Simulation summary

rev-vdW-DF2//r²SCAN+rVV10 predicts that the reaction HfCl4 → HfCl3* + Cl* at a full inhibitor layer of butanal (bound by butanal → C4H7O* + ½ H2; 5.9 per nm²) on pristine Mo(110) (1.54 nm² cell) (remark: not checked against measurements; includes a rearrangement of the surface; the top may be a constrained point on the way into the layer) has an energy of the transition state with respect to the separated reactants of 0.53 eV and a transition-state energy difference between the inhibited and uninhibited surfaces (inhibited − uninhibited, each at its best site) of 3.37 eV. rev-vdW-DF2 predicts that an ordered monolayer of the phosphonic acid C4H11O3P (R-PO(OH)2 → RPO3H* + H*, R = butyl, H* on a surface anion) on clean monoclinic ZrO2(-111) (2.25 molecules per nm², 1 per cell) (remark: this kind of calculation missed its lab check; protons moved, so the layer isn't quite the equation's product) has a monolayer thickness (top atom of the uncoated surface to top atom of the molecules, excluding H) of 3.5 Å. r²SCAN + Landauer transport gives the Σ11 (110)/(-7 -7 12)[1-10] asymmetric tilt grain boundary in bcc W (remark: this method missed its lab check; may not be converged) an AR of 2.04 fΩ m², an average probability that an electron coming from the (110) grain is reflected of 61.7 %, an average probability that an electron coming from the (-7 -7 12) grain is reflected of 63.3 % and a specific Landauer conductance (per unit area) of 0.3071 ×10¹⁵ S/m². harmonic transition-state theory on RPBE//rev-vdW-DF2 gives the conversion of adsorbed Al(CH3)2ClI and adsorbed TiI3 into adsorbed Ti(CH3)I3 and adsorbed Al(CH3)ClI on Al-terminated Al3Ti(110) (remark: only an estimate, as no saddle converged) a lg(k_f/s⁻¹) at 200 °C, site-normalised, unit coverages of -0.9, a lg(k_f/s⁻¹) at 300 °C, site-normalised, unit coverages of 1.2, a lg(k_f/s⁻¹) at 400 °C, site-normalised, unit coverages of 2.7 and a log10 of the site-normalized backward rate constant in s⁻¹ at unit coverages, 300 °C of 1.9.